Computed values

Crystal & System & Functional & Remark & Isotropic hyperfine coupling constant A$_{iso}$ of the 14N nucleus with the most spin density, charge state +2 [MHz] \\
\hline
a Ga vacancy near the interface of Al2SiO5 on GaN(0001) & 0.8 Å into the GaN from interface 1, the Ga face, (0001), of GaN against Al2SiO5, at a site bonded to 3 N + 1 O & DFT-HSE06 & one site in one model; the defect moves or rebonds away from this site; this method missed its lab check & 19.0 \\